DFT results

Within DFT-HSE06, an H interstitial near the interface of pseudomorphic In0.5Ga0.5P with GaAs(001) (4.2 Å into GaAs from interface 1, bonded to 1 As + 1 Ga at charge +1 and to 1 Ga at charge -1) (remark: one site in one model) is found to have a net spin magnetic moment in charge state 0 of 1 μB, a length of the shortest bond formed by the H atom, with Ga, charge state 0 of 1.673 angstrom, a partial charge of the hydrogen atom from intrinsic atomic orbitals, charge state 0 of -0.07 e and a peak single-atom spin from Hirshfeld population analysis, on As, in the 0 charge state of 0.33 μB.